Calculated properties

HfO2:Mg (Pca2₁, 3.12% cation-site substitution, 1.56% of O sites vacant for charge balance) (clamped to the polar phase's (001) plane at 0% biaxial strain, in its own lowest orientation, one quasi-random Hf31MgO63 cell) was studied in r2SCAN+rVV10 (remark: not checked against measurements), where its energy relative to the polar o-phase (Pca2_1) film equals 0.0 meV per formula unit.
Ge-alloyed polar Pca2₁ ZrO2 with Ge on 6.25% of cation sites (clamped to the polar phase's (111) plane at -2% biaxial strain, in its own lowest orientation, one quasi-random Zr30Ge2O64 cell) was studied in r2SCAN+rVV10 (remark: not checked against measurements), where its energy relative to the polar o-phase (Pca2_1) film equals -0.6 meV per formula unit.
magnesium-doped tetragonal Hf0.5Zr0.5O2 (space group P42/nmc) with Mg on 3.12% of its cation sites and compensating vacancies on 1.56% of its O sites (clamped to the polar phase's (111) plane at +3% biaxial strain, in its own lowest orientation, one quasi-random Zr16Hf15MgO63 cell) was studied in r2SCAN+rVV10 (remark: this method missed its lab check; the tetragonal cell is distorted, and is tetragonal only on average), where its energy relative to the polar o-phase (Pca2_1) film equals -3.9 meV per formula unit.
Pbcn HfO2 (clamped to the polar phase's (001) plane at -2% biaxial strain, in its own lowest orientation) was studied in r2SCAN (remark: not checked against measurements), where its energy relative to the polar o-phase (Pca2_1) film equals -15.3 meV per formula unit.
P21/c ZrO2 (clamped to the polar phase's (111) plane at -1% biaxial strain, in its own lowest orientation) was studied in HSE06 on r2SCAN+rVV10 geometries (remark: not checked against measurements; the monoclinic phase is strongly distorted), where its energy relative to the polar o-phase (Pca2_1) film equals 1.1 meV per formula unit.
Ca-doped antipolar orthorhombic Pbca HfO2 with 3.12% Ca on the cation sites and 1.56% charge-compensating O vacancies on the O sites (clamped to the polar phase's (001) plane at -3% biaxial strain, in its own lowest orientation, one quasi-random Hf31CaO63 cell) was studied in HSE06 on r2SCAN+rVV10 geometries (remark: not checked against measurements), where its energy relative to the polar o-phase (Pca2_1) film equals -96.8 meV per formula unit.
Within r2SCAN, O-deficient, La-doped monoclinic Hf0.5Zr0.5O2 (P21/c), 6.25% of cation sites holding La and 1.56% of O sites empty for charge neutrality (clamped to the polar phase's (111) plane at +1% biaxial strain, in its own lowest orientation, one quasi-random Hf15Zr15La2O63 cell) (remark: not checked against measurements) is found to have an energy relative to the polar o-phase (Pca2_1) film of 29.6 meV per formula unit.
Within r2SCAN, O-deficient, Gd-doped monoclinic ZrO2 (P21/c), 6.25% of cation sites holding Gd and 1.56% of O sites empty for charge neutrality (clamped to the polar phase's (001) plane at 0% biaxial strain, in its own lowest orientation, one quasi-random Zr30Gd2O63 cell) (remark: not checked against measurements) is found to have an energy relative to the polar o-phase (Pca2_1) film of -29.6 meV per formula unit.
Hf0.5Zr0.5O2:Al (Pca2₁, 6.25% cation-site substitution, 1.56% of O sites vacant for charge balance) (clamped to the polar phase's (001) plane at 0% biaxial strain, in its own lowest orientation, one quasi-random Hf15Zr15Al2O63 cell) was studied in HSE06 on r2SCAN+rVV10 geometries (remark: not checked against measurements), where its energy relative to the polar o-phase (Pca2_1) film equals 0.0 meV per formula unit.
Within LDA, Ce:HfO2 in the antipolar Pbca phase, 6.25 cation% Ce (clamped to the polar phase's (111) plane at +1% biaxial strain, in its own lowest orientation, one quasi-random Hf30Ce2O64 cell) (remark: not checked against measurements) is found to have an energy relative to the polar o-phase (Pca2_1) film of -12.3 meV per formula unit.
HfO2:Al (Pca2₁, 6.25% cation-site substitution, 1.56% of O sites vacant for charge balance) (clamped to the polar phase's (001) plane at -1% biaxial strain, in its own lowest orientation, one quasi-random Hf30Al2O63 cell) was studied in PBEsol (remark: not checked against measurements), where its energy relative to the polar o-phase (Pca2_1) film equals 0.0 meV per formula unit.
Hf0.5Zr0.5O2:Y (Pca2₁, 6.25% cation-site substitution, 1.56% of O sites vacant for charge balance) (clamped to the polar phase's (001) plane at -3% biaxial strain, in its own lowest orientation, one quasi-random Hf15Zr15Y2O63 cell) was studied in r2SCAN+rVV10 (remark: not checked against measurements), where its energy relative to the polar o-phase (Pca2_1) film equals -62.5 meV per formula unit.
O-deficient, Ca-doped monoclinic ZrO2 (P21/c), 3.12% of cation sites holding Ca and 1.56% of O sites empty for charge neutrality (clamped to the polar phase's (001) plane at +1% biaxial strain, in its own lowest orientation, one quasi-random Zr31CaO63 cell) was studied in HSE06 on r2SCAN+rVV10 geometries (remark: not checked against measurements), where its energy relative to the polar o-phase (Pca2_1) film equals -52.0 meV per formula unit.
Within r2SCAN+rVV10, O-deficient, Mg-doped monoclinic ZrO2 (P21/c), 3.12% of cation sites holding Mg and 1.56% of O sites empty for charge neutrality (clamped to the polar phase's (111) plane at 0% biaxial strain, in its own lowest orientation, one quasi-random Zr31MgO63 cell) (remark: not checked against measurements; the monoclinic phase is strongly distorted) is found to have an energy relative to the polar o-phase (Pca2_1) film of 41.0 meV per formula unit.
Within r2SCAN+rVV10, antipolar orthorhombic (Pbca) Hf0.5Zr0.5O2 with Ge on 6.25% of the cation sites (clamped to the polar phase's (001) plane at +2% biaxial strain, in its own lowest orientation, one quasi-random Hf15Zr15Ge2O64 cell) (remark: not checked against measurements) is found to have an energy relative to the polar o-phase (Pca2_1) film of 29.0 meV per formula unit.
Within LDA, Ti:Hf0.5Zr0.5O2 in the antipolar Pbca phase, 6.25 cation% Ti (clamped to the polar phase's (111) plane at +3% biaxial strain, in its own lowest orientation, one quasi-random Hf15Zr15Ti2O64 cell) (remark: not checked against measurements) is found to have an energy relative to the polar o-phase (Pca2_1) film of 10.0 meV per formula unit.
monoclinic (P21/c) HfO2 with Sc on 6.25% of the cation sites and compensating vacancies on 1.56% of the O sites (clamped to the polar phase's (001) plane at -3% biaxial strain, in its own lowest orientation, one quasi-random Hf30Sc2O63 cell) was studied in HSE06 on r2SCAN+rVV10 geometries (remark: not checked against measurements), where its energy relative to the polar o-phase (Pca2_1) film equals -55.1 meV per formula unit.
orthorhombic Hf0.5Zr0.5O2 (space group Pbca, antipolar) (clamped to the polar phase's (001) plane at 0% biaxial strain, in its own lowest orientation, one quasi-random Hf16Zr16O64 cell) was studied in r2SCAN (remark: not checked against measurements), where its energy relative to the polar o-phase (Pca2_1) film equals -11.7 meV per formula unit.
O-deficient, Ba-doped monoclinic HfO2 (P21/c), 3.12% of cation sites holding Ba and 1.56% of O sites empty for charge neutrality (clamped to the polar phase's (111) plane at +3% biaxial strain, in its own lowest orientation, one quasi-random Hf31BaO63 cell) was studied in HSE06 on r2SCAN+rVV10 geometries (remark: not checked against measurements), where its energy relative to the polar o-phase (Pca2_1) film equals -36.4 meV per formula unit.
Within r2SCAN, tetragonal (P42/nmc) Hf0.5Zr0.5O2 with Sc on 6.25% of the cation sites and compensating vacancies on 1.56% of the O sites (clamped to the polar phase's (111) plane at +3% biaxial strain, in its own lowest orientation, one quasi-random Hf15Zr15Sc2O63 cell) (remark: the same calculation in r2SCAN+rVV10 missed its lab check; the tetragonal cell is distorted, and is tetragonal only on average) is found to have an energy relative to the polar o-phase (Pca2_1) film of -3.8 meV per formula unit.
Within LDA, Ce-alloyed polar Pca2₁ Hf0.5Zr0.5O2 with Ce on 6.25% of cation sites (clamped to the polar phase's (001) plane at 0% biaxial strain, in its own lowest orientation, one quasi-random Hf15Zr15Ce2O64 cell) (remark: not checked against measurements) is found to have an energy relative to the polar o-phase (Pca2_1) film of 0.0 meV per formula unit.
gadolinium-doped tetragonal Hf0.5Zr0.5O2 (space group P42/nmc) with Gd on 6.25% of its cation sites and compensating vacancies on 1.56% of its O sites (clamped to the polar phase's (111) plane at -2% biaxial strain, in its own lowest orientation, one quasi-random Hf15Zr15Gd2O63 cell) was studied in PBEsol (remark: the same calculation in r2SCAN+rVV10 missed its lab check; the tetragonal cell is distorted, and is tetragonal only on average), where its energy relative to the polar o-phase (Pca2_1) film equals -7.6 meV per formula unit.
monoclinic (P21/c) ZrO2 with Ba on 3.12% of the cation sites and compensating vacancies on 1.56% of the O sites (clamped to the polar phase's (001) plane at 0% biaxial strain, in its own lowest orientation, one quasi-random Zr31BaO63 cell) was studied in r2SCAN+rVV10 (remark: not checked against measurements), where its energy relative to the polar o-phase (Pca2_1) film equals -17.1 meV per formula unit.
Within PBEsol, Ti-doped monoclinic ZrO2 (P21/c) with 6.25% of cation sites substituted (clamped to the polar phase's (111) plane at +2% biaxial strain, in its own lowest orientation, one quasi-random Zr30Ti2O64 cell) (remark: not checked against measurements) is found to have an energy relative to the polar o-phase (Pca2_1) film of -18.5 meV per formula unit.
Within r2SCAN+rVV10, non-polar orthorhombic (Pbcn) HfO2 with Sr on 3.12% of the cation sites and compensating vacancies on 1.56% of the O sites (clamped to the polar phase's (001) plane at -3% biaxial strain, in its own lowest orientation, one quasi-random Hf31SrO63 cell) (remark: not checked against measurements) is found to have an energy relative to the polar o-phase (Pca2_1) film of 16.6 meV per formula unit.
Si-doped monoclinic HfO2 (P21/c) with 6.25% of cation sites substituted (clamped to the polar phase's (111) plane at 0% biaxial strain, in its own lowest orientation, one quasi-random Hf30Si2O64 cell) was studied in r2SCAN (remark: not checked against measurements; the monoclinic phase is strongly distorted), where its energy relative to the polar o-phase (Pca2_1) film equals -10.1 meV per formula unit.
Within r2SCAN, monoclinic (P21/c) ZrO2 with Y on 6.25% of the cation sites and compensating vacancies on 1.56% of the O sites (clamped to the polar phase's (001) plane at +1% biaxial strain, in its own lowest orientation, one quasi-random Zr30Y2O63 cell) (remark: not checked against measurements) is found to have an energy relative to the polar o-phase (Pca2_1) film of -37.0 meV per formula unit.
Within HSE06 on r2SCAN+rVV10 geometries, Ti-doped monoclinic HfO2 (P21/c) with 6.25% of cation sites substituted (clamped to the polar phase's (111) plane at -3% biaxial strain, in its own lowest orientation, one quasi-random Hf30Ti2O64 cell) (remark: not checked against measurements; the monoclinic phase is strongly distorted) is found to have an energy relative to the polar o-phase (Pca2_1) film of -64.7 meV per formula unit.
Within HSE06 on r2SCAN+rVV10 geometries, strontium-doped tetragonal ZrO2 (space group P42/nmc) with Sr on 3.12% of its cation sites and compensating vacancies on 1.56% of its O sites (clamped to the polar phase's (111) plane at +3% biaxial strain, in its own lowest orientation, one quasi-random Zr31SrO63 cell) (remark: the same calculation in r2SCAN+rVV10 missed its lab check; the tetragonal cell is distorted, and is tetragonal only on average) is found to have an energy relative to the polar o-phase (Pca2_1) film of -11.0 meV per formula unit.
polar orthorhombic (Pca21) ZrO2 with Si on 6.25% of the cation sites (clamped to the polar phase's (111) plane at -2% biaxial strain, in its own lowest orientation, one quasi-random Zr30Si2O64 cell) was studied in r2SCAN+rVV10 (remark: not checked against measurements; the polar phase is strongly distorted; the best-oriented polar phase is strongly distorted), where its energy relative to the polar o-phase (Pca2_1) film equals 0.0 meV per formula unit.